Simulation summary

PET-MAD-S 1.6 (machine-learned potential) run on BiCa2Sb2 (Immm, #71), under biaxial strain of -1.2% in the (100) plane finished: atomic volume = 30.1 Å3/atom
r2SCANh run on BaTa2O6 (P4/mmm) finished: atomic volume = 14.0 Å3/atom
DFT-PBEsol run on TiNb2Ta2N5 (P3m1) finished: atomic volume = 10.4 Å3/atom
PET-MAD-S 1.6 (machine-learned potential) run on Zn2GaPN4 (I-4), +2% biaxial strain in the (001) plane finished: atomic volume = 10.8 Å3/atom